CsCuBr3 (cesium copper tribromide) (space group I4/mmm, tetragonal), neutral Br vacancy defect (site 2 of 2), 30-atom cell
functional: DFT (PBEsol)
net magnetic moment of the simulation cell (spin only): 0.972 μB
maximum site-projected spin moment: 0.266 μB